First-principles data

formula  symmetry  case  method  remark  maximum zone-center phonon frequency (no LO-TO splitting) [cm⁻¹]
wurtzite MgTe  P63mc  -1.5% biaxial strain in the (0001) plane  PBEsol  without LO-TO splitting  270